DFT results

Calculations on a surface Hf atom (bonded to 3 O and 4 F, and to C of the adsorbate; 2.2 Å below the adsorbate-free surface's top heavy atom) beside intact adsorbed AlMe3 on fluorinated monoclinic HfO2(-111) with a surface F density of 18.3 × 10¹⁴ cm⁻² (surface coverage 0.76 nm⁻²) with HSE06 ΔSCF on r2SCAN+rVV10 geometries (remark: its lab check passed, but had no case like this; the surface is metastable, as it has a lower form; partly dissociated, with a bond stretched by over 18%; its calibration, in a metal, may not carry over; at best metastable, as a reacted form is lower; a bond of the surface opens; less sure, as electrons probably drifted into a level that the hole pulls down; less sure for a transition metal in a compound) yield a core-level Hf 4f7/2 binding energy (from the vacuum level of the adsorbate-free surface, calibrated to one measured line) of 24.47 eV.